Simulation summary

## the gas-phase dissociative electron attachment e⁻ + TeMe(OSiMe3) → Te(OSiMe3)⁻ + CH3
CCSD(T)//ωB97X-D3(BJ) results
remark: not checked against measurements
thermochemical threshold Eth(0 K): 0.18 eV

## the gas-phase dissociative ionization e⁻ + Mo(CO)4(py) → Mo(CO)4 + pyridine⁺ + 2 e⁻, py: pyridine
ωB97M-V//ωB97X-D3(BJ) results
remark: not checked against measurements
thermochemical threshold Eth(0 K): 10.50 eV